| Crystal | Symmetry | System | Functional | min. optical phonon freq. at Γ (imag. as negative) [cm^-1] |
|---|---|---|---|---|
| VFe2Si | Fm-3m | at 7.5 GPa | LDA | 268.9 |